Calculated properties

compound; case; method; remark; energy of the doublet relative to the quartet [kJ/mol]
gaseous Co(SiHCl2)Cl; -; PW6B95-D3(BJ)//ωB97X-D3(BJ); a ground state's spin is unsure; 20.5
gaseous Co(Me-amd)(C2H5); Me-amd: N,N'-dimethylacetamidinate; PBE0-D3(BJ)//ωB97X-D3(BJ); a ground state's spin is unsure; 30.5